Calculated properties

[ωB97M-V//ωB97X-D3(BJ)] unimolecular gas-phase decomposition of In(NH2)2 to In(NH2) + NH2 (remark: not checked against measurements): dissociation energy at 0 K = 1.21 eV
[ωB97M-V//ωB97X-D3(BJ)] gas-phase dissociation SiH3(NEtMe)⁺ → SiH2(NEtMe)⁺ + H (remark: not checked against measurements): D(0 K) = 1.96 eV
[HSE06 ΔSCF on r2SCAN+rVV10 geometries] clean α-Al2O3(0001), surface Al atom (bonded to 3 O, and to N of the adsorbate; 0.3 Å above the adsorbate-free surface's top heavy atom) beside the adsorbed product of the step SiMe2(NMe2)2 → SiMe2(NMe2)* + NMe2*, adsorption density 0.73 nm⁻² (remark: its lab check passed, but had no case like this; the product may have lower forms): E_B(Al 2p3/2) − E_B(substrate Al 2p3/2) = -0.44 eV
[ωB97M-V//ωB97X-D3(BJ)] gas-phase formation of Ru(SiH3)F4 and SiH3F from RuF5 and Si2H6 by silylation (remark: not checked against measurements; spin-contaminated; a species has a lower, rearranged form; a species is a high-lying doublet, not what would really form): ΔH_rxn at 298 K = -251.1 kJ mol⁻¹, Gibbs free energy of reaction at 100 °C and 1 bar = -257.2 kJ mol⁻¹, Gibbs free energy of reaction at 200 °C and 1 bar = -258.1 kJ mol⁻¹, Gibbs free energy of reaction at 300 °C and 1 bar = -258.9 kJ mol⁻¹, Gibbs free energy of reaction at 400 °C and 1 bar = -259.5 kJ mol⁻¹
[r2SCAN+rVV10//rev-vdW-DF2] *AlH(CH3)2Cl → *Al(CH3)2Cl + *H on Al3Ta(110) (Al-terminated) (remark: the same calculation in rev-vdW-DF2 missed its lab check): forward activation barrier from the adsorbed reactant = 0.64 eV
[r2SCAN+rVV10] short-circuited Mo(110)/Hf0.5Zr0.5O2(001)/Mo(110) capacitor with a polar Pca2_1 film, 8 cation planes thick, ordered alloy, bcc Mo strained to fit the film, abrupt single-domain model, polarization counted from cubic fluorite, polarized from bottom to top, with one O vacancy between cation planes 3 and 4 from the bottom, on a site that is threefold in the bulk, one per 79 Å², neutral cell (remark: not checked against measurements; the defect is spread over several sites): shortest vacancy–Zr distance after geometry optimization = 2.32 Å, shortest vacancy–O distance after geometry optimization = 1.53 Å, shortest vacancy–Hf distance after geometry optimization = 2.25 Å
[PBE0-D3(BJ) on r2SCAN+rVV10 geometries] P-doped amorphous SiO2 (PSG) with eight Si atoms for every P atom (simulation cell Si32P4O74), one H2O molecule, lowest-energy site in one cell, centered 2.53 Å from the nearest atom of the pristine glass, shortest contact H–O 1.72 Å (remark: not checked against measurements; the glass is a bond-switching model): E(host + dissolved gas) − E(host) − E(free gas) = -0.58 eV
[r2SCAN with HSE06 band edges] paratellurite (TeO2), Si at the Te position (SiTe) (remark: such peaks were too low in GaN): peak emission energy E_em for hole capture at charge -2 (if radiative) = 2.00 eV